## WMoGe2Si2 in P4mm, No. 99, +1% axial strain along [110] at fixed cross-section
PET-OMat-S (machine-learned potential) results
strain energy: 1.740 meV/atom
uniaxial stress (tension positive): 3.787 GPa

## ordered InSe0.75S0.25 in P-6m2, No. 187
r2SCAN+D3(BJ) results
hole effective mass (harmonic mean over directions): 0.258 m_e
energy relative to the P3m1 ordering: 0.016 meV/atom

## NaGaF4 in I-4m2, No. 119
GGA-PBE results
conduction-band effective mass: 0.62 m_e

## InGa4As2Sb3 in R3m, +1% biaxial strain in the (0001) plane
GGA-PBEsol results
DOS within ~0.2 eV of EF: 0.031 states/eV per atom
strain energy: 1.869 meV/atom
avg. in-plane stress (+ = tension): 1.164 GPa

## Li2MnCr3O8 in P63mc, No. 186
GGA-PBEsol results
remark: doubtful: it includes the strain energy of another functional's geometry
heat of formation: -2.16 eV per atom

## zinc-blende InBi
LDA (VWN) results
DOS(EF): 0.105 states/eV per atom

## weberite Na2CuCrF7
PBE+U results
maximum spin magnetic moment on a single atom: 2.920 Bohr magnetons

## KAu3S2 in C2/m, No. 12, -2.25% equibiaxial strain in (001)
GGA-PBEsol results
computed direct band gap: 1.037 eV

## KCr3TaO9 in Pmn21, No. 31
PBE+U results
atomic volume: 12.8 Å^3/atom

## CdZnNBr in R3m, No. 160, at the lattice parameters of MgZnNBr
PBE+D3(BJ) results
mean nearest-neighbour (NN) spacing: 2.321 Å
⟨d⟩ from the Cd site to its 3 NNs: 2.356 Å

## TaNbO5 in C2/m, No. 12, uniaxially strained by +1% along [010]
PET-OMat-S (machine-learned potential) results
atomic volume: 14.4 Å^3/atom

## orthorhombic perovskite KNbO3
GGA-PBEsol results
lowest optical-branch frequency at the BZ center (negative for an imaginary mode): -55.34 cm-1

## Ni3GeSi2 in Pmm2, No. 25, -1% equibiaxial strain in (001)
GGA-PBE results
length of lattice vector a: 3.141 Å
cell parameter along the b axis: 3.226 Å
unit-cell parameter c: 14.36 Å
density: 6.960 g cm⁻³
mean nearest-neighbour (NN) spacing: 2.359 Å
distance from nickel to the closest atom in its first coordination shell: 2.319 Å

## YNbO4 in I-4m2
GGA-PBE results
computed direct band gap: 2.373 eV
observed: YNbO4 (C2/c): optical gap = 4.1 eV (absorbance spectrum)

## LiPtF6 in R-3, No. 148
SevenNet-l3i5 (machine-learned potential) results
heat of formation: -1.73 eV per atom

## CaNi2Si2 in I4/mmm, No. 139
GGA-PBEsol results
DOS within ~0.2 eV of EF: 0.578 states/eV per atom
ħω_p (directional average): 5.458 eV
free-carrier plasma energy in the ab plane: 5.453 eV
free-carrier plasma energy in the c direction: 5.467 eV
direction-averaged ρλ: 9.340 10⁻¹⁶ Ω m²
basal-plane resistivity scaling figure of merit (ρ0λ): 8.724 10⁻¹⁶ Ω m²